crystal	symmetry	method	lattice constant a [Å]	lattice constant b [Å]	lattice constant c [Å]	density [g/cm³]	mean distance to the nearest neighbour [Å]	shortest distance from Ti to its first shell of neighbours [Å]
ordered Zr₀.₅Ti₀.₅Si₂	F222, #22	DFT (PBE)	4.971	8.513	8.791	4.489	2.606	2.638